(0001) face of ruthenium with 25% of its hcp hollows filled by oxygen in a 2×2 superstructure, surface Ru atom (bonded to H and 9 Ru, and to Si of the adsorbate; 1.1 Å below the adsorbate-free surface's top heavy atom) beside reacted SiH2(NEt2)2 (split into C8H20N2Si (on O and Ru) and 2 × H (on Ru)), at a coverage of 0.57/nm² by r2SCAN+rVV10 (remark: other products may be lower) => bond length Ru-H 1.66 Å, shortest bond length Ru-Ru 2.62 Å, longest bond length Ru-Ru 2.79 Å, bond length Ru-Si (to the adsorbate) 2.57 Å